Calculated properties

Compound & Case & Functional & Remark & Result \\
\hline
near-interface Zn_Hf in an a-HfO$_2$/a-InGa$_3$Zn$_2$O$_8$ stack & site in the amorphous InGa$_3$Zn$_2$O$_8$ film, 0.1 Å off interface 1, CN = 6 (O) & HSE06 & one site in one model; the glass itself may hold the carrier; includes a wider rearrangement of the stack; involves a charge at which the stack's own anions bond to each other; not converged with the cell's size; this method missed its lab check & trap energy E$_T$ − E$_V$ for the +2/+1 transition, with respect to the a-InGa$_3$Zn$_2$O$_8$ valence band 0.29 eV; (+2/+1) charge transition level below the CBM of amorphous InGa$_3$Zn$_2$O$_8$ 2.57 eV; trap energy E$_T$ − E$_V$ for the +2/+1 transition, with respect to the a-HfO$_2$ valence band -0.27 eV; (+2/+1) charge transition level below the CBM of amorphous HfO$_2$ 5.82 eV \\
substitutional carbon (C_O) with additional hydrogen near the a-Al$_2$O$_3$/a-InGa$_3$Zn$_2$O$_8$ heterointerface & depth in a-InGa$_3$Zn$_2$O$_8$ = 1.0 Å, relative to interface 1 & TASK & one site in one model; a metastable level in HSE06; the glass itself may hold the carrier; the passivant doesn't stay bonded at the defect; includes a wider rearrangement of the stack; an unsure charge correction; its depth differs with its charge; the same calculation in HSE06 missed its lab check & trap energy E$_T$ − E$_V$ for the +6/+5 transition, with respect to the a-InGa$_3$Zn$_2$O$_8$ valence band 0.39 eV \\